Computed values

| formula | space group | theory | result |
|---|---|---|---|
| Ca6IrZn | Amm2 | r2SCAN | bulk modulus 26 GPa |
| Cu3Sc2(SeO3)6 | P21/c | r2SCAN+U | net magnetic moment μ 0.00 μB per atom |
| Ta2V4C3As3 | C2/c | r2SCAN | plasma frequency ω_p 2.37 eV; rms Fermi velocity ⟨v_F²⟩^(1/2) 2.45 ×10⁵ m/s; resistivity–mean free path product (ρλ) 22.4 ×10⁻¹⁶ Ω m²; minimum plasma frequency 2.25 eV; Drude plasma energy (maximum over directions) 2.43 eV; best-axis ρλ 20.2 ×10⁻¹⁶ Ω m² |
| magnesium selenite | Pnma | r2SCAN shifted to the HSE06 gap | direct absorption onset at α = 1 μm⁻¹ 5.95 eV; computed absorption onset energy minus bandgap 0.33 eV; direct absorption onset at α = 10 μm⁻¹ 6.13 eV; coefficient of direct absorption for 589 nm light 0.00 per μm; ideal solar cell efficiency for a 0.5 μm thick absorber with direct absorption only 0.0 % |